CCSD(T)//ωB97X-D3(BJ) gives the metathesis reaction NbBr₅ + BCl₃ → NbBr₄Cl + BBrCl₂ in the gas phase (remark: not checked against measurements) an enthalpy of reaction at 298 K of 11.6 kJ mol⁻¹.
rev-vdW-DF2 gives cyclo[CH(SiI)CHCHCHCH]* → (Cp)* + SiI* on the Si/Ti-terminated C54-TiSi₂(131) surface (axes a < b < c) (remark: this method missed its lab check) a barrier height from the adsorbed reactant to the transition state of 0.80 eV.
r2SCAN predicts that Al_Ga near the a-HfO₂/a-InGa₃Zn₂O₈ interface (0.6 Å into the amorphous InGa3Zn2O8 from interface 2, at a site bonded to 4 O, Fermi level at the VBM of amorphous InGa3Zn2O8, against fcc Al and α-Ga) (remark: one site in one model; not checked against measurements) has a formation energy (q = 0) of -2.79 eV.
rev-vdW-DF2 predicts that the reaction Sc(Me-amd)2* → Sc(Me-amd)* + Me-amd* on Sc/Si-terminated ScSi(010) (axes c < a < b) (Me-amd: N,N'-dimethylacetamidinate) (remark: the saddle has no imaginary mode on a rigid slab; the barrier may be too low, as DFT didn't follow the whole path; the saddle is mainly another motion than the bond's breaking) has a Sc–N distance in the transition state, breaking bond of 3.51 Å, a Bader charge on the adsorbate in the transition state (net) of -1.50 e and a ZPE(TS) − ZPE(reactant state) of -0.03 eV.
binary-encounter-Bethe (BEB) theory on Hartree-Fock orbitals with an ωB97M-V threshold predicts that gaseous TeCl(NEt2) (name: chloro(diethylamido)tellurium) (remark: this method missed its lab check) has a peak value of the total electron ionisation cross-section Q_ion of 20.5 Å².
HSE06 on r2SCAN geometries gives an O atom (bonded to 1 In and 2 Ga; 3.34 Å from the defect) at an O vacancy (charge +2; the missing O was bonded to 1 In and 3 Ga; nearest metals In at 2.0 Å, Ga at 2.3 Å, Ga at 2.3 Å, Ga at 2.6 Å and Ga at 3.4 Å) in amorphous In-Ga-Zn-O (In:Ga:Zn = 1:2:1) (remark: such values missed their lab check; a learned potential made the glass; includes a lasting rearrangement of the glass) a ¹⁷O quadrupolar coupling constant C_Q of 6.81 MHz.
transition-state theory on RPBE//r2SCAN+rVV10 predicts that the reaction CH3(g) + H* → CH4(g) (abstraction by a radical) at a surface N atom on hydrogen-covered GaN(0001̄) (H on three top atoms in four, 1.05 nm² cell) (remark: r2SCAN+rVV10 missed its lab check on barriers) has a log10 of the number of barrier crossings per second per free site from the gas at 1 Torr, 700 °C of 1.6, a log10 of the number of barrier crossings per second per free site from the gas at 1 Torr, 900 °C of 2.0 and a log10 of the number of barrier crossings per second per free site from the gas at 1 Torr, 1100 °C of 2.4.
RPBE//rev-vdW-DF2 gives H loss from Si₂H₆* to give SiH₃SiH₂* and H* on the Si-terminated (112) facet of tetragonal-phase MoSi₂ already carrying 6.5 Br adatoms per nm² (1.24 nm² cell) (remark: not checked against measurements; the surface itself rearranges; the layer rearranges into a higher form than its reference, and a lower one may exist; the layer has a lower arrangement that the search missed) a ΔE_rxn (species adsorbed separately) of 0.62 eV.
ωB97M-V/SMD//B3LYP-D4 with no outer waters gives [Ti(C₂H₅NO₂)(OH)(H₂O)₄]2+ (solvent: water) (octahedral, doublet, ligand bound by 1 carboxyl O, protonated at amine N; ligand, in any protonation state: glycinate) a ligand carboxyl O–Ti Wiberg bond order of 0.41, a Wiberg index for the titanium–hydroxide bond of 1.02, a lowest Wiberg index between titanium and an aqua ligand of 0.26 and a highest Wiberg bond index (WBI) between Ti and a coordinated water molecule of 0.37.
RPBE//rev-vdW-DF2 gives the reaction HI* → H* + I* on Rh(111) precovered with 1.9 acac per nm² (1.57 nm² cell, acac: acetylacetonate) (remark: the saddle is mainly another motion than the bond's breaking) an activation energy of the reverse reaction from the separately adsorbed products of 1.87 eV.
r2SCAN gives an O atom (bonded to 1 In and 3 Zn; 3.18 Å from the defect) at interstitial H (charge +1; as a hydroxyl; nearest metals Zn at 2.3 Å, Zn at 2.5 Å, In at 2.7 Å, In at 2.7 Å and In at 2.7 Å) in amorphous In-Zn mixed oxide with a molar In-to-Zn ratio of 1:2 (remark: not checked against measurements; a learned potential made the glass; without the cell's charged background, about 0.2 eV higher per unit of positive charge; with the core hole its sign may differ) an initial-state contribution to the O 1s binding energy shift from the average over O atoms in the defect-free film of 0.06 eV and an initial-state ΔBE(O 1s) vs. the same atom without the defect of 0.12 eV.
r2SCAN gives the (Si_{Hf} + Oᵢ) complex in o-HfO₂ (Pca2₁, No. 29) (charge -2, at a 3-fold site of O, C1 symmetry, local vibrational mode: the highest of 3 found about its light atoms, mainly a stretch of Si-O) (remark: its lab check passed, but had no case like this) a harmonic frequency of 858 cm-1, a harmonic frequency with the defect's ²⁸Si replaced by ³⁰Si of 852 cm-1 and a ¹⁸O-labelled mode wavenumber in the harmonic approximation (label replacing the ¹⁶O of the defect) of 839 cm-1.